| formula | case | functional | E$_{vac}$ − E$_F$ [eV] |
|---|---|---|---|
| Ga1 La6 Sb2 | slab model of the (10-10) surface, about 15 Å thick (on the ordered crystal's own axes), with Y for the outermost La | r2SCAN meta-GGA | 3.0 |